Calculated properties

Compound  Space group  Method  Remark  Energy of mixing from CdHgTe2 and ZnHgTe2 in the P3m1 structure [meV/atom]
ordered Zn0.25Cd0.25Hg0.5Te  No. 8  hybrid DFT (HSE06)  doubtful: it includes the strain energy of another functional's geometry  -0.737